formula & space group & system & theory & remark & result \\
\hline
4H-SiC & P63mc & Re on Si's site, 4H polytype, charge +1, spin 1, on the quasi-cubic site of Si, about C3v symmetry, nucleus: C with 4 Si at 1.88 Å, 4.82 Å from the atom with the most spin, mean of 3 alike & r2SCAN on HSE06 geometries & in a test radical the isotropic part was over 25% off the all-electron value & isotropic ¹³C hyperfine coupling a 1.83 MHz; axial ¹³C hyperfine coupling b (A∥ = a + 2b) 0.45 MHz \\
diamond (C) & - & substitutional Zn dopant, charge +1, spin 3/2, about Td symmetry, nucleus: C with 4 C at 1.54 to 1.55 Å, 2.54 Å from the atom with the most spin, mean of 12 alike & DD-PBE0 on HSE06 geometries & - & isotropic ¹³C hyperfine coupling a 1.69 MHz; axial ¹³C hyperfine coupling b (A∥ = a + 2b) -0.35 MHz; net spin on the atom (in its Voronoi cell) 0.011 electrons \\